BaSrPdAl (space group No. 160) by r2SCAN+rVV10 => net spin moment 0.15 μB per atom
Rb4LiMn3F12 (space group No. 229) by r2SCAN+U => net spin moment 0.00 μB per atom
Fe2(HPO3)3 (space group No. 176) by r2SCAN+U => net spin moment 0.00 μB per atom
Ni3Cr(PO4)4 (space group Pm) by r2SCAN+U => net spin moment 0.25 μB per atom
Mg2FePt9 (space group No. 123) by r2SCAN => net spin moment 0.00 μB per atom
Tl2AgCrCl6 (space group C2/m) by r2SCAN+U+rVV10 => net spin moment 0.00 μB per atom
KSrOsO4 (space group No. 107) by r2SCAN => net spin moment 0.00 μB per atom
U2Ni3CuSi4 (space group No. 115) by r2SCAN => net spin moment 0.00 μB per atom